First-principles data

crystal	symmetry	method	calculated energy gap [eV]
RbBaI$_{3}$	Pnma	HSE06@PBE	4.57